{"compound": "Cd₇MgS₆Se₂", "space_group": "P3m1, No. 156", "method": "SevenNet-0 (machine-learned potential)", "elastic constant C44 [GPa]": 12.28, "Poisson's ratio (Hill average)": 0.371, "longitudinal speed of sound in a polycrystal [km/s]": 3.874, "transverse speed of sound in a polycrystal [km/s]": 1.756, "elastic Debye temperature [K]": 197.0}
{"compound": "YCu2Bi2Te2O4", "space_group": "I4/mmm", "method": "SG4", "calculated band gap [eV]": 0.00}